* BaSe2 (barium diselenide) (space group C2/c, #15): r²SCAN+rVV10 bulk modulus 35 GPa
* La5GeTe4 (space group I4/m): r²SCAN+rVV10 bulk modulus 60 GPa
* HfCu5Al7 (space group Imm2, #44): r2SCAN meta-GGA bulk modulus 132 GPa
* Li2C2O4 (dilithium oxalate) (space group P2_1/c, #14): r2SCAN meta-GGA bulk modulus 29 GPa
* Y3Rh7Ge4 (space group C2/m): r2SCAN meta-GGA bulk modulus 161 GPa
* HfZr2N (space group C222_1, #20): r2SCAN meta-GGA bulk modulus 149 GPa
* GeAs4Te7 (space group P-3m1, #164): r2SCAN meta-GGA bulk modulus 27 GPa
* Sc2AlN (space group C2/c, #15): r2SCAN meta-GGA bulk modulus 110 GPa
* Al2Te2Se (space group Cc, #9): r2SCAN meta-GGA bulk modulus 26 GPa
* Ca2MnIrO6 (space group P2_1/c, #14): r2SCAN meta-GGA bulk modulus 186 GPa
* Ca8La8Fe8Sn7AsO48 (space group P1, #1): r²SCAN+U bulk modulus 166 GPa
* ScGe3Te6 (space group P21/m): r²SCAN+rVV10 bulk modulus 25 GPa
* Hf3ZrC2 (space group R-3m, #166): r2SCAN meta-GGA bulk modulus 137 GPa
* cubic perovskite barium metatitanate: r2SCAN meta-GGA bulk modulus 181 GPa [experimental value: bulk modulus = 200 GPa (cubic perovskite)]
* β-tricalcium dinitride: r2SCAN meta-GGA bulk modulus 77 GPa
* Li2BaAu3 (space group Cmcm, #63): r²SCAN+rVV10 bulk modulus 43 GPa